Calculated properties

We ran HSE06 on a (100) film of CaMgPd (about 14 Å thick) and found that its computed band-gap energy is 0.00 eV. When Li at the Ag position (Li$_{Ag}$) (next to 11 Ag and 1 As) in Ag8 As1 [I4/mmm, #139] (1 of 24 replaced) is calculated with HISS, the DOS within ~0.4 eV of E$_{F}$ is 0.237 states/eV per atom.